Computed values

Q: What does HSE give for Ce2 Li1 N3 [Immm, no. 71]?
A: The calculated band gap is 0.47 eV.

Task: estimate the r²SCAN+rVV10 result for As1 Rh1 S1 [Pca2$_1$, no. 29].
Answer: calculated band gap 1.40 eV
Measurements on As1 Rh1 S1 (phase not stated) find a band gap of 1.2 eV.

Q: What does r²SCAN give for F6 In3 Na1 O2 [P-3m1, no. 164]?
A: The calculated band gap is 3.50 eV.

Q: What does r²SCAN give for Ba2 Nb1 O6 Tl1 [I4/m, no. 87]?
A: The calculated band gap is 2.59 eV.

Task: estimate the HSE result for Ga2GeTe [I-42d].
Answer: calculated band gap 1.03 eV

Q: What does HSE give for In1 Li1 Se2 [R-3m, no. 166]?
A: The calculated band gap is 1.61 eV.
In experiments on In1 Li1 Se2 (Pna21), the band gap is 2.83 eV (298 K).

Task: estimate the HSE result for As1 Bi1 Ca6 N2 [Fm-3m, no. 225].
Answer: calculated band gap 1.28 eV

Task: estimate the HSE result for La4BiO4(SO4)(OH)S2 [Pm].
Answer: calculated band gap 1.92 eV

Task: estimate the HSE result for F1 P1 Sr1 Zn1 [P4/nmm, no. 129].
Answer: calculated band gap 1.71 eV

Q: What does HSE give for orthorhombic MoO$_3$?
A: The calculated band gap is 3.30 eV.
In experiments on MoO3 (Pnma), the band gap is 2.9 eV (crystalline).

Q: What does r²SCAN+rVV10 give for BaCaNCl [P21/m] (no spin)?
A: The calculated band gap is 1.76 eV.

Task: estimate the GW (G0W0 from r²SCAN) result for Hg4 Mg6 P10 Sr5 [C2/m, no. 12] (start: r²SCAN).
Answer: calculated band gap 1.50 eV

Q: What does rev-vdW-DF2 give for Bi1 Se1 Y1 [P4/nmm, no. 129]?
A: The calculated band gap is 0.00 eV.

Q: What does r²SCAN+rVV10 give for orthorhombic SiS2 [Ibam]?
A: The calculated band gap is 3.09 eV.

Q: What does HSE give for Ag1 Ba1 H1 Te1 [P3m1, no. 156]?
A: The calculated band gap is 2.09 eV.

Q: What does r²SCAN+D4 give for AgAuH2S2 [Cmme]?
A: The calculated band gap is 1.44 eV.